First-principles data

According to PBEsol on HSE06 geometries, the Ga_{Al}–Zn_{Al} complex in w-aluminum nitride (charge 0, spin 1/2, about Cs symmetry, nucleus: Al with 4 N at 1.87 to 1.90 Å, 1.9 Å from the atom with the most spin, mean of 2 alike) (remark: the isotropic part lacks core polarization) has an isotropic ²⁷Al hyperfine coupling a of -15.4 MHz and an axial ²⁷Al hyperfine coupling b (A∥ = a + 2b) of 0.66 MHz.